DFT results

Ti2GeO6 in Ibam by DFT-r2SCAN -> shortest Ge–O distance 1.74 Å, shortest Ti–O distance 1.80 Å
Pd3 S1 in I-4, #82 by DFT-r2SCAN -> theoretical energy band gap 0.00 eV
Ag3 Cu1 Sr4 in Pmm2, #25 by DFT-r2SCAN -> C44 19.5 GPa, C55 17.3 GPa, C66 17.1 GPa
C1 Sc4 Se1 Te2 in P2/m, #10 by DFT-r2SCAN -> DOS at E_F 0.39 per eV per atom